{"compound": "Al₂Cu₃Au", "space_group": "I4₁/amd", "system": "(001) surface plane, 5.7 Å thick layer", "method": "BEEF-vdW", "remark": "doubtful", "density of states within about 0.2 eV of the Fermi level [states/eV per atom]": 0.284}
{"compound": "ZnNiHf₂N", "space_group": "P4/nmm", "system": "(100) surface plane, 11.9 Å thick layer", "method": "HSE12", "computed band gap [eV]": 0.00}